At the rSCAN level, ordered Ta₀.₇₅Nb₀.₂₅Mo [P4/mmm] shows a density of states within about 0.2 eV of the Fermi energy of 0.650 states/eV per atom.

According to DFT (r2SCAN), Ti2BiSb3 [Fmm2] (+1% biaxial strain in the (001) plane, other dimensions held) has a density of states within about 0.2 eV of the Fermi energy of 0.313 states/eV per atom, an energy relative to the unstrained structure of 2.562 meV atom⁻¹ and an average in-plane normal stress (+ tensile, − compressive) of 1.971 GPa.

According to v2-sregTM, PuCo₂ [Fd3̄m] (remark: doubtful) has a density of states within about 0.2 eV of the Fermi energy of 2.171 states/eV per atom, a spin polarization near the Fermi level of 78.48 % and a maximum site-projected spin moment of 5.061 μB.

According to WC, Sc₅Ag₄Cd [P4/mmm] (remark: doubtful: the average over energy may be far from the value at the Fermi level itself, and can even change the other way) has a density of states within about 0.2 eV of the Fermi energy of 0.903 states/eV per atom.

According to MS1, IrCoAl₂ [P4/mmm] (+2% biaxial strain parallel to (001)) has a density of states within about 0.2 eV of the Fermi energy of 0.227 states/eV per atom, an average Fermi velocity of 5.869 10⁵ m/s, a spin polarization near the Fermi level of 29.22 %, a maximum site-projected spin moment of 0.645 μB, an energy relative to the unstrained structure of 12.47 meV atom⁻¹ and an average in-plane normal stress (+ tensile, − compressive) of 7.838 GPa.

At the DFT (PBEsol) level, AlMo₅ [Cmmm] shows a density of states within about 0.2 eV of the Fermi energy of 0.800 states/eV per atom.

At the DFT (PBEsol) level, Ba2Ag4In3Ga [P-4m2] (+0.5% uniaxial strain along [110]) shows a density of states within about 0.2 eV of the Fermi energy of 0.676 states/eV per atom, an energy relative to the unstrained structure of 0.021 meV atom⁻¹ and a uniaxial normal stress (compression negative) of 0.107 GPa.

According to rev-vdW-DF2, Hf2TaSe6 [R-3] (+1.6% biaxial strain in the (0001) plane, other dimensions held) has a density of states within about 0.2 eV of the Fermi energy of 0.442 states/eV per atom, an energy relative to the unstrained structure of 5.353 meV atom⁻¹ and an average in-plane normal stress (+ tensile, − compressive) of 2.239 GPa.